Computed values

Calculations on Hf2Zn2Al in Cmmm with DFT-r2SCAN yield a formation energy of -0.3 eV atom⁻¹.